Calculated properties

crystal	symmetry	system	theory	remark	result	experiment
NbSeSBr2	Cm	-	SCAN	doubtful: it includes the strain energy of another functional's geometry	enthalpy of formation -0.98 eV atom⁻¹	-
In2PN	No. 115	-	r2SCAN meta-GGA	-	arithmetic mean of the Voigt and Reuss shear moduli 39.78 GPa; modulus of elasticity (Hill average) 104.6 GPa; ν (Hill average) 0.314; polycrystalline P-wave velocity 5.107 km/s; transverse acoustic velocity v_T in polycrystalline form 2.658 km/s; Debye temperature Θ_D from the average sound velocity 324.9 K	-
Mo2SSe3	P-3m1	-	PBE+D3(BJ)	-	lattice parameter a 3.242 Å; unit-cell edge length c 25.11 Å	-
(110)-oriented beta1-NiZn surface	-	film thickness 7.7 Å	GGA-PBE	-	mean nearest-neighbor separation 2.487 Å; film thickness (nucleus to nucleus) 5.938 Å; minimum atomic pair distance r_min 2.447 Å	-
(010)-oriented β-PtI2 surface	No. 14	film thickness 12.8 Å	GGA-PBEsol	-	calculated minimum direct band gap 0.533 eV	-
InAlCTe	R3m	(11-20) surface, 7.7 Å film	GGA-PBEsol	-	electron affinity χ 3.95 eV	-
L12 LaPd3	Pm-3m	(111) surface, 4.8 Å film	r2SCAN meta-GGA	-	N(E) within ~0.2 eV of E_F 0.318 states/eV per atom	-
c-Si	-	neutral hydrogen interstitial (H_i), 32-atom supercell, referenced to the pure elements	GGA-PBEsol	-	energy of formation 1.40 eV	-
fcc Ca	Fm-3m	(110) surface, 17.4 Å film	SCAN	doubtful: it includes the strain energy of another functional's geometry	surface energy γ 0.60 J m-2	-
HfPtSe3Te	No. 6	-	r2SCAN+rVV10	-	N(E) within ~0.4 eV of E_F 0.177 states/eV per atom	-
vacancy-ordered double perovskite Cs2SnCl6	Fm-3m	-	GGA-PBEsol	-	lattice parameter a 10.35 Å; ρ_calc 3.582 g/cm³; mean nearest-neighbor separation 2.719 Å; mean nearest-neighbour distance of Cl 2.451 Å	a = 10.35 Å (K2PtCl6 type)
(0001)-oriented 4H-Ge surface	No. 194	H-terminated 13.4 Å slab	RPBE	-	IP 4.24 eV	-
AlGaF6	P4/mmm	-	PET-MAD-S 1.6 (machine-learned potential)	-	mixing energy relative to AlF3 and GaF3 in the Pm-3m structure 8.211 meV atom⁻¹	-
(010)-oriented In2AlP2Sb surface	No. 44	film thickness 6.3 Å	PW91	-	work function 4.67 eV	-
Ga2Al2PAs3	No. 115	+0.5% biaxial strain in the (001) plane, indexed on the ordered cell	GGA-PBEsol	-	lattice parameter a 3.994 Å; unit-cell edge length c 11.15 Å	-
(11-20)-oriented Ge3C surface	No. 187	film thickness 3.6 Å	r2SCAN meta-GGA	doubtful	N(E) within ~0.2 eV of E_F 0.365 states/eV per atom	-